Computed values

PBEsol predicts that CaRhSn (P4/nmm, #129) (remark: without LO-TO splitting) has a highest zone-center phonon of 212 cm-1.
r²SCAN gives ordered PbSe$_{0.6}$Te$_{0.4}$ (Immm, #71) (remark: without LO-TO splitting) a highest zone-center phonon of 139 cm-1.
PBEsol gives LiLu2NbO6 (R3) (remark: without LO-TO splitting) a highest zone-center phonon of 710 cm-1.
r2SCAN+D3(BJ)-ATM predicts that Hf$_2$GeTiO$_8$ (Cmm2, #35) (remark: without LO-TO splitting) has a highest zone-center phonon of 823 cm-1.
r²SCAN predicts that Cd$_3$Hg$_2$S$_4$Te (Imm2, #44) (+3% isotropic strain within the (100) plane) (remark: without LO-TO splitting) has a highest zone-center phonon of 262 cm-1.
LDA predicts that RhPtGe (F-43m, #216) (remark: without LO-TO splitting) has a highest zone-center phonon of 261 cm-1.
r²SCAN predicts that TiPdGe (F-43m) (+0.75% biaxial strain in the (110) plane) (remark: without LO-TO splitting) has a highest zone-center phonon of 246 cm-1.
PET-OMAD-S (machine-learned potential) gives GaAlPBi (Pmm2) (remark: without LO-TO splitting) a highest zone-center phonon of 385 cm-1.
r²SCAN gives CaMn$_2$P$_2$ (P-3m1, #164) (uniaxial [0001] strain of +0.75%) (remark: without LO-TO splitting) a highest zone-center phonon of 354 cm-1.
PBEsol predicts that MgCdGe$_2$As$_4$ (I-4, #82) (at 2 GPa) (remark: without LO-TO splitting) has a highest zone-center phonon of 306 cm-1.
r²SCAN gives Na$_2$HfTeO$_6$ (R-3, #148) (remark: without LO-TO splitting) a highest zone-center phonon of 866 cm-1.
HSE06 gives molybdenum triboride (R-3m, #166) (+0.8% isotropic strain within the (0001) plane) (remark: without LO-TO splitting) a highest zone-center phonon of 953 cm-1.
MACE-MPA-0 (machine-learned potential) predicts that Hf$_3$CN$_2$ (Immm, #71) (remark: without LO-TO splitting) has a highest zone-center phonon of 558 cm-1.
vdW-DF3-opt1 gives YScCuAg (F-43m) (remark: without LO-TO splitting) a highest zone-center phonon of 189 cm-1.
PBEsol predicts that ordered W$_{0.5}$Mo$_{0.5}$Pt (P4/mmm, #123) (lattice parameters set to WMoRh$_2$ values) (remark: without LO-TO splitting) has a highest zone-center phonon of 249 cm-1.
PBEsol gives CaSnSe2 (R-3m) (remark: without LO-TO splitting) a highest zone-center phonon of 203 cm-1.
SevenNet-0 (machine-learned potential) predicts that Ti$_3$Si (Pm-3n, #223) (remark: without LO-TO splitting) has a highest zone-center phonon of 281 cm-1.
PBEsol predicts that GeSi6C (P3m1) (+1.5% biaxial strain in the (0001) plane) (remark: without LO-TO splitting) has a highest zone-center phonon of 626 cm-1.
vdW-DF-cx predicts that matlockite-type BaFCl (P4/nmm, #129) (under +2.4% shear between [001] and [110]) (remark: without LO-TO splitting) has a highest zone-center phonon of 296 cm-1.
PET-OMAD-S (machine-learned potential) predicts that Cu$_2$HgSnSe$_3$Te (Cm, #8) (-0.5% isotropic strain within the (010) plane) (remark: without LO-TO splitting) has a highest zone-center phonon of 216 cm-1.
r²SCAN predicts that SrCaZnTeO$_6$ (Cm, #8) (remark: without LO-TO splitting) has a highest zone-center phonon of 733 cm-1.
PBEsol predicts that FeNi2MgN (P4/mmm) (remark: without LO-TO splitting) has a highest zone-center phonon of 656 cm-1.
PBEsol gives CrB-type yttrium monosilicide (uniaxial [100] strain of +1.6%) (remark: without LO-TO splitting) a highest zone-center phonon of 351 cm-1.
r²SCAN predicts that Ir$_3$Zn (P4/mmm, #123) (remark: without LO-TO splitting) has a highest zone-center phonon of 209 cm-1.